DFT results

hybrid DFT (HSE06) gives Hg on Ge's site in rutile GeO2 (P42/mnm) (charge -1, spin 1/2, about D2h symmetry, nucleus: O with 2 Ge at 1.83 to 1.85 Å and 1 Hg at 2.09 Å, 2.09 Å from the atom with the most spin, mean of 4 alike) a local p-channel spin population (PAW-sphere projection) of 0.143 electrons. DFT (r2SCAN) gives AlTi (P4/mmm) (L1_0 structure under a constant hydrostatic tension of 2 GPa, uniaxial tension along [001] with the other stresses relaxed, stress and strain measured from the hydrostatic state) (remark: past the first instability in r2SCAN) a shortest Ti–Al bond length at peak stress among bonds present in the unstrained crystal of 3.35 angstrom, a d$_{max}$(Ti–Al) at peak stress over pairs that are neighbors at zero strain of 3.35 angstrom, a smallest titanium–titanium separation at maximum stress between atoms that were neighbours at zero strain of 2.68 angstrom, a max. Ti-Ti interatomic distance at max. stress (zero-strain neighbor list) of 2.68 angstrom, a smallest aluminum–aluminum separation at maximum stress between atoms that were neighbours at zero strain of 2.68 angstrom and a max. Al-Al interatomic distance at max. stress (zero-strain neighbor list) of 2.68 angstrom.